First-principles data

Q: What does r2SCAN+rVV10 give for trigonal BaLa₂O₄ (P3m1)?
A: The net magnetic moment μ is 0.00 Bohr magnetons per atom.

Q: What does PBEsol give for hexagonal ScTaW₂C₄ (P6₃mc)?
A: The net magnetic moment μ is 0.00 Bohr magnetons per atom.

Task: estimate the r2SCAN+U result for rhombohedral Na₂Ni₇O₁₄ (R3̄).
Answer: net magnetic moment μ 0.00 Bohr magnetons per atom

Q: What does r2SCAN+rVV10 give for orthorhombic Sc₂Se₂S (Fddd)?
A: The net magnetic moment μ is 0.00 Bohr magnetons per atom.

Task: estimate the r2SCAN result for rhombohedral CePmN₂ (R3̄m) (remark: 4f moments left out; the magnetic order is undecided).
Answer: net magnetic moment μ 0.00 Bohr magnetons per atom

Q: What does r2SCAN give for orthorhombic Zr₅Pt₂In₄ (Pbam)?
A: The net magnetic moment μ is 0.00 Bohr magnetons per atom.

Task: estimate the r2SCAN result for cubic Sc₆Zr₂₁C₂₆ (Fm3̄m) (remark: the magnetic order is undecided).
Answer: net magnetic moment μ 0.02 Bohr magnetons per atom

Task: estimate the r2SCAN+rVV10 result for triclinic GaC₂H₆TeI (P1).
Answer: net magnetic moment μ 0.00 Bohr magnetons per atom